DFT results

formula, symmetry, functional, result
KBiCu₂O₄, P4mm, "a learned potential, on a structure that the potential relaxed and DFT didn't", "MLIP-relaxed volume (no DFT relaxation) 14.31 Å3/atom; formation energy from a machine-learning potential on its own relaxed structure without DFT relaxation -1.028 eV/atom; energy relative to competing phases from a machine-learning potential, on a geometry optimized with the potential but not with DFT 87 meV per atom"
RbRa₂Nb₃O₁₀, Cmc2₁, HSE06, heat of formation -2.79 eV/atom
UMn₂, C2/m, r2SCAN, net magnetic moment μ 0.00 μ_B/atom
GdPt₂Sn, P6₃/mmc, PBE, shear modulus G 45 GPa; elastic modulus 121 GPa
YRe₄Al₈, I4/mmm, r2SCAN, density 8.30 g/cm³; formation energy with respect to competing phases 2 meV per atom; energy of cohesion 5.26 eV/atom; DOS at EF 0.32 per eV per atom
LiBeBO₃, P6̄c2, HSE06, computed bandgap energy 6.61 eV
ZrRhZn₂, Fm3̄m, r2SCAN, net magnetic moment μ 0.00 μ_B/atom
CsAgCl₃, I4/mmm, r²SCANh, computed bandgap energy 0.09 eV